First-principles data

1. Q³ α-cristobalite SiO2(101) surface (4.9 SiOH nm⁻²), band of the Si-O stretch of OH bonded to Hf and Si (one mode per cell) at the reacting site after the step O-HfI3* + H → O-HfI2* + HI (earlier: HfI4 binds at O-H and loses I as HI), cell covering 1.6 square nanometres: PBEsol (remark: such values missed their lab check in r2SCAN+rVV10; the product may have lower forms; less sure, as it couples to atoms that were held) harmonic frequency 780 cm-1